DFT results

ordered Mg0.625Zn0.375O (Pm, monoclinic), neutral O vacancy (site 4 of 8), cell size N_atoms = 32 by hybrid DFT (HSE06) → calculated widest DOS gap near the Fermi level EF 2.653 eV, calculated energy of the lowest unoccupied state relative to the highest occupied state 2.653 eV